We ran HSE06@PBE on a free-standing 2D crystal of 3R-MoSSe (1L nanosheet) (remark: doubtful) and found that its ionization potential is 5.42 eV.